Task: estimate the ωB97M-V//r2SCAN+rVV10 result for the etch step (*Ge)(*Si)(*SiH)SiF + HF(g) + H2O(g) → (*Ge)(*Si)SiF2 + *SiH2 + H2O(g) (HF breaking the Si-Si dimer bond, with H2O as the proton's relay; Ge in place of one of the site's Si neighbours) on Si(100)(2×1)-H, one H atop each dimer atom (surface area of 1.18 nm² per cell) (remark: not checked against measurements).
Answer: co-adsorption energy of both molecules before reaction (negative if bound) -0.86 eV

Q: What does HSE06 ΔSCF on r2SCAN+rVV10 geometries give for a surface O atom (bonded to H and 3 Zn; donating an H bond to O; 1.7 Å below the adsorbate-free surface's top heavy atom) beside reacted acetic acid (split into C2H3O2 (on Zn) and H (on O)) on hydroxylated wurtzite ZnO(10-10) bearing terminal OH, bridging OH and H2O at 3.0, 3.0 and 3.0 per nm² respectively (adsorbate coverage of 0.75 per nm²) (remark: other products may be lower)?
A: The core-level O 1s binding energy (from the vacuum level of the adsorbate-free surface, calibrated to one measured line) is 536.46 eV and the core-level O 1s binding-energy shift (relative to the substrate's own line) is 1.51 eV.

Q: What does r2SCAN+rVV10 give for the reaction SiCl3* → SiCl2* + Cl* (further dissociation; following Si2Cl6 → SiCl3* + SiCl3*; the grafted Si is bonded to one Ge of the surface; SiCl3 = trichlorosilyl) on bare Ge(100), with buckled dimers (p(2×2)) (1.28 nm² cell) (remark: not checked against measurements)?
A: The reaction energy is 0.16 eV and the reaction energy (to the product, at the best site found) is -0.10 eV.

Q: What does HSE06 on r2SCAN geometries give for an O atom (bonded to 1 In and 2 Ga; 3.29 Å from the defect) at an O vacancy holding one H (charge +1; as H on metal; the missing O was bonded to 1 In and 2 Ga; nearest metals Ga at 1.7 Å, Ga at 1.8 Å, In at 2.6 Å, Ga at 3.3 Å and In at 3.7 Å) in amorphous In-Ga-O with In:Ga = 1:5 (remark: such values missed their lab check; a learned potential made the glass)?
A: The quadrupole coupling C_Q of ¹⁷O is 6.41 MHz.